{"formula": "formation of the WO⁺/H⁻ ion pair in electron collisions with free W(O)H molecules", "xc": "PBE0-D3(BJ)//ωB97X-D3(BJ)", "remark": "not checked against measurements", "thermochemical threshold at 0 K [eV]": 10.02}
{"formula": "electron-attachment-induced SiH3 loss from gas-phase Co(SiH3)(CO) giving Co(CO)⁻", "xc": "CCSD(T)//ωB97X-D3(BJ)", "remark": "not checked against measurements", "thermochemical threshold at 0 K [eV]": 1.70}
{"formula": "electron-attachment-induced fragmentation of vapor-phase PtS2 into PtS⁻ and neutral S", "xc": "ωB97M-V//ωB97X-D3(BJ)", "remark": "not checked against measurements; spin-contaminated", "thermochemical threshold at 0 K [eV]": 1.12}
{"formula": "the gas-phase dissociative electron attachment e⁻ + AlCl2(AsH3) → AlCl2⁻ + AsH3", "xc": "r2SCAN-D4//ωB97X-D3(BJ)", "remark": "not checked against measurements", "thermochemical threshold at 0 K [eV]": -1.65}